Simulation summary

SbTe2I in Pmma | DFT (PBEsol) | crystallographic density D$_x$ 5.998 g/cc | average nearest-neighbor distance 2.888 Å | cell length a 11.55 Å | lattice parameter b 4.259 Å | unit cell dimension c 5.673 Å | ⟨d$_{NN}$⟩ (Sb site, 4-fold coordination) 3.055 Å
Ti2TaNbRu4 in P4/mmm, +2.4% biaxial strain in the (001) plane | DFT (PBE) (remark: doubtful) | strain energy per atom 14.78 meV atom⁻¹
trigonal NiZnGa$_2$ in P$\bar{3}$m1, No. 164, under 6 GPa pressure | DFT (PBEsol) | lowest ω$_{opt}$(Γ) (< 0 if imaginary) 144.4 cm-1
MnBr2 in C2/m, at 1 GPa | rev-vdW-DF2 | magnetization M 0.00 μB per atom
trigonal InAl$_2$Sb$_3$ in P3m1, No. 156, +1.5% axial strain in the [1$\bar{1}$00] direction | DFT (PBEsol) (remark: without LO-TO splitting) | highest Γ-point phonon frequency 312 cm-1
tetragonal TlTcO$_4$ in I4$_1$/a, No. 88 | DFT (PBEsol) | bulk modulus 25 GPa
monoclinic CrNiBAs in Pm, No. 6, under 6 GPa pressure | DFT (PBEsol) | mean density of states in a window of roughly ±0.2 eV centred on E$_F$ 0.620 states/eV per atom
BaCaCd2Si2 in Pmm2 | SCAN | mean density of states in a window of roughly ±0.2 eV centred on E$_F$ 0.336 states/eV per atom
TiSe$_2$, isolated sheet, lattice fixed to that of TiS$_2$ | DFT-LDA | mean density of states in a window of roughly ±0.2 eV centred on E$_F$ 0.359 states/eV per atom
monoclinic ordered Sn$_{0.5}$Ge$_{0.25}$Si$_{0.25}$ in Pm, No. 6, under +1.2% shear between [010] and [100] | DFT (PBE) | mean density of states in a window of roughly ±0.4 eV centred on E$_F$ 0.094 states/eV per atom | strain energy per atom 0.406 meV atom⁻¹ | shear stress σ$_s$ 0.379 GPa
rhombohedral CuScSn$_2$O$_6$ in R3, No. 146, lattice fixed to that of CuAlSn$_2$O$_6$ | HSE06 hybrid DFT | theoretical direct gap E$_g$,dir 1.772 eV
rhombohedral Hf$_3$W$_3$Ga$_2$ in R32, No. 155, (0001) biaxial strain, ε$_∥$ = +1.5%, ε$_⊥$ = 0 | DFT (PBE) | mean density of states in a window of roughly ±0.2 eV centred on E$_F$ 1.016 states/eV per atom | strain energy per atom 8.527 meV atom⁻¹ | direction-averaged in-plane stress σ$_{ip}$ (positive for tension) 5.091 GPa
monoclinic NiAl$_7$ in C2/m, No. 12, -1.5% isotropic strain within the (001) plane | r2SCAN meta-GGA | strain energy per atom 4.244 meV atom⁻¹ | direction-averaged in-plane stress σ$_{ip}$ (positive for tension) -3.335 GPa
monoclinic W$_2$Mo$_2$S$_5$Te$_3$ in Cm, No. 8 | PBE+D3(BJ) | theoretical E$_g$ 0.97 eV
cubic SrTiO$_3$, -3% isotropic strain within the (001) plane | DFT (PBE) | crystallographic density D$_x$ 5.182 g/cc | average nearest-neighbor distance 2.090 Å | shortest Ti nearest-neighbour distance 1.911 Å | longest center-to-vertex distance in the Ti coordination polyhedron 2.011 Å | out-of-plane strain ε$_⊥$ for the (001) orientation 2.066 %; vs lab value: unstrained SrTiO3 (Pm-3m): density = 5.12 g/cm³ (293 K)
ScBN2 in P4/mmm | SCAN | theoretical E$_g$ 0.00 eV